{"formula": "In2Ga2MgCdO8", "sg": "Pm", "xc": "DFT (PBE)", "remark": "doubtful: it includes the strain energy of another functional's geometry", "InGaMgO4–InGaCdO4 mixing energy (R3m endmembers as reference) [meV atom⁻¹]": 6.991}